First-principles data

When the second transition state in the aqueous cleavage of the Si-C bond of SiF3-CH2NH2 (a cluster model of a low-k film, as made or after a plasma) by water (3 further explicit waters, in pure water, associative path; at this point: Si-O forms) is calculated with B3LYP-D4/C-PCM, the d(Si–C) for the bond to the leaving group is 1.932 angstrom, the imaginary-mode frequency ν<sub>i</sub> (magnitude) is 76 cm-1, the forming Si–O bond distance is 2.372 angstrom and the ∠(forming bond, bond to LG) is 79 deg.

We ran ωB97X-D3(BJ) on the transition state of the gas-phase reaction MoH2Cp2 + SiH(NH2)3 → MoH3Cp + Si(NH2)3(cyclo[CHCHCHCHCH]) (singlet path; second reactant: a molecular model of a hydride on nitride; surface modeled: silicon nitride) (remark: another of the model's groups binds in the highest saddle, which may lie too low) and found that its forming Si–C bond length is 2.41 angstrom and its Mayer's bond order for the nascent silicon-carbon bond is 0.41.

When the gas-phase reaction MoH2Cp2 + Si(NH2)(OSiH3)3 → MoH2(NH2)Cp + Si(OSiH3)3(cyclo[CHCHCHCHCH]) (second reactant: a molecular model of an amino group on oxide; surface modeled: silicon oxynitride) is calculated with ωB97X-D3(BJ), the r(Si–C) for the bond formed in the second product is 1.87 angstrom, the Mayer bond index for the Si-C bond formed in the second product is 0.98 and the Hirshfeld partial charge on Si at the reaction center of the second product is 0.56 e.

We ran ωB97X-D3(BJ) on the reactant complex of the gas-phase protolysis Si(CH3)3(N(CH3)2) + CH3CH2OH → Si(CH3)2(N(CH3)2)(OCH2CH3) + CH4 (2S+1 = 1) and found that its scissile Si–C bond distance is 1.87 angstrom, its Si-C Mayer bond order (bond broken by the reaction) is 1.16, its scissile H–O bond distance is 0.98 angstrom, its H-O Mayer bond order (bond broken by the reaction) is 0.95, its Si–O separation for the bond created by the reaction is 3.75 angstrom and its Mayer bond order (MBO) of the Si–O bond created during the reaction is 0.00.